Calculated properties

[PBE0-D3(BJ)/SMD//B3LYP-D4] OH⁻-induced splitting of the Sc–O bond in a water-solvated scandium silicate cluster (Sc(OH)₂(H₂O)-OSi(OH)₃), hydrolysis reaction, 3 additional explicit waters, etchant concentration 1 mol/L (remark: this method missed its lab check; the metal has fewer neighbors than in many solids, so may react far more easily than its film; the metal may hold too few waters; ωB97M-V's barriers on metals are below measured ones; forms with a further bridge, which can be much lower, were left out): Δ‡G at 25 °C (greatest increase from the reactants or any preceding local minimum) = 41.0 kJ mol⁻¹, lg(k/s⁻¹) per bond from Eyring theory at 25 °C and c(etchant) = 1 mol/L = 5.6
[DLPNO-CCSD(T)/CBS//B3LYP-D4 plus ωB97M-V/SMD solvation] the aqueous oxidation of the Si-Si bond of Si(SiH3)2F-SiH3 (a cluster model of silicon) by ClO⁻, 3 further explicit waters, etchant at 1 mol/L, an alternative to the lowest path found, multistep oxidation (remark: this method missed its lab check; rough, as a constrained structure stands in for a saddle; only the oxidant's O transfer was searched, and its Cl transfer may be much faster): Δ‡G at 25 °C (greatest increase from the reactants or any preceding local minimum) = 48.5 kJ mol⁻¹
[PBE0-D3(BJ)/SMD//B3LYP-D4] aqueous In–O bond breaking by the HF₂⁻ ion in a silicate of indium modeled as the cluster [In(OH)₃-OSi(OH)₃]⁻, 3 addl. explicit H2O, 1 M etchant, alt. path (not lowest found), ligand association at the metal first (remark: this method missed its lab check; continuum solvation is poor at so high a charge; the metal has fewer neighbors than in many solids, so may react far more easily than its film; the metal may hold too few waters; ωB97M-V's barriers on metals are below measured ones; forms with a further bridge, which can be much lower, were left out): Δ‡G at 25 °C (greatest increase from the reactants or any preceding local minimum) = 17.9 kJ mol⁻¹
[LC-ωPBE-D3(BJ)/SMD//B3LYP-D4] HF-mediated Al–As bond scission in the AlAs model cluster Al(OH)₂(H₂O)-AsH₂ in water, 3 additional explicit water molecules, 1 M etchant, direct pathway without an adduct, not the lowest path found (remark: this method missed its lab check; the metal has fewer neighbors than in many solids, so may react far more easily than its film; the metal may hold too few waters; ωB97M-V's barriers on metals are below measured ones): Δ‡G at 25 °C (greatest increase from the reactants or any preceding local minimum) = 34.4 kJ mol⁻¹